DFT results

When the band of the torsion of OH bonded to Hf (mixed with the antisymmetric Zr-Cl stretch of Cl bonded to Zr; one mode per cell) at the reacting site after the step Hf-O-H* + ZrCl4 → Hf-O-ZrCl3* + HCl (earlier: HfCl4 binds at O-H and loses Cl as HCl, then H2O replaces the grafted group's Cl with OH, releasing HCl (three times)) on α-cristobalite SiO2(101) with 4.9 single silanols per nm² (1.6 nm² cell) is calculated with GGA-PBEsol (remark: not checked against measurements; the product may have lower forms; less sure, as it couples to atoms that were held), the infrared intensity (per cell, field normal to the surface) is 5.8 km/mol.